Calculated properties

r2SCAN gives a neutral Pt vacancy (V_Pt) in TaPt2 (space group #63) (Pt-rich) a defect formation energy of 2.00 eV. BEEF-vdW, on RPBE's structures gives the (10-11) Ca2RhCu3 surface (space group #166) an adsorption energy ΔE_H calculated with the BEEF-vdW functional of -0.38 eV, a BEEF-vdW adsorption energy of CO of -1.65 eV and a ΔE_H* − ΔE_CO* (BEEF-vdW) of 1.27 eV. r2SCAN gives Ni3Ta7O20 (space group #65) a calculated Eg (direct) of 0.38 eV. HSE06 gives BiMgTaO6 (space group #113) a calculated band gap of 2.01 eV. rev-vdW-DF2 predicts that Ge2As2Te5 (space group #160) has a formation energy from the elements of -0.03 eV per atom. r²SCAN+rVV10 gives LaAlS3 (space group #15) a volume per atom of 24.6 Å³/atom. r²SCAN+rVV10 predicts that the (0001) Bi2GeS4 surface (space group #166) has a semi-local DFT electron affinity (EA) of 5.13 eV and a semilocal IP of 6.06 eV. r2SCAN gives InAlP2 (space group #115) a bulk modulus K of 79 GPa.